Calculations on Ga2CaBr8 (space group C2/m) with r²SCAN+rVV10 yield a calculated E_g (direct) of 3.51 eV. With HSE06 hybrid DFT, we obtain for WAg2Te4O12 (space group C2/c) a calculated E_g (direct) of 3.90 eV, a calculated band-gap energy (incl. SOC) of 3.79 eV and a calculated SOC-corrected minimum direct gap of 3.81 eV.